1. orthorhombic B4 Ta2 Ti1 (space group No. 71): DFT-PBEsol electrical resistivity at 300 K 8.8 μΩ cm
2. cubic Au3 Cd1 (space group No. 221): DFT (r2SCAN) electrical resistivity at 300 K 6.3 μΩ cm